Simulation summary

| formula | space group | case | method | result |
|---|---|---|---|---|
| cubic V₃Ti | Fm-3m, no. 225 | - | r²SCAN | volume 14.9 Å³/atom |
| mcconnellite (cuprous chromite) | - | - | r2SCAN+U, quasi-harmonic to first order | thermal expansion along c at 300 K by r2SCAN+U 1.1 10⁻⁶/K |
| rhombohedral AgAsS₂ | R-3, no. 148 | gap: HSE06, wavelength: 589, thickness: 500 | r2SCAN+rVV10 | calculated Kane energy of the transition across the least direct gap 0.06 eV |
| AcAlO3 | Pm-3m | - | HSE06 with spin-orbit coupling where it matters, at 300 K | density-of-states mass of the electrons in HSE06 0.67 mₑ |
| monoclinic titanium(IV) carbonate | P2₁/c, no. 14 | - | DD-r2SCANH | calculated band gap 4.51 eV |
| tetragonal Sn₂Cu₂La | P4/nmm, no. 129 | - | r²SCAN | elongation of the equilibrium shape 1.02; flatness of the equilibrium shape 1; share of the equilibrium shape on its main form of face 28 %; mean surface energy of the equilibrium shape 1.00 J/m²; formation energy of a 5 nm particle -0.335 eV per atom; sphericity of the equilibrium shape 0.97 |
| CaSc2Rh3 | P4/mmm | (001) surface | r²SCAN | work function 2.38 eV |
| trigonal lithium zirconium nitride | P-3m1, no. 164 | - | r2SCAN+rVV10 | volume 10.1 Å³/atom |